Calculated properties

germanium-doped InAlP₂ (P-4m2) containing 6.8×10²⁰ cm⁻³ of substitutional Ge_Al (6.25% of that sublattice), ordered alloy, periodic array of neutral dopants, at the undoped r2SCAN lattice, no spin-orbit coupling; LAK on r²SCAN geometries (remark: not checked against measurements); computed mean energy of the majority-spin Ge s level in the gap above the valence band edge: 1.75 eV; computed bottom of the Ge s in-gap level in the majority-spin channel, referenced to the valence band maximum: 1.60 eV; computed top of the majority-spin Ge s impurity band in the band gap, measured from the valence band maximum: 1.84 eV; occupancy of the majority-spin in-gap Ge s level: 100 %; Ge-projected weight of the majority-spin Ge s level within the bandgap: 29 %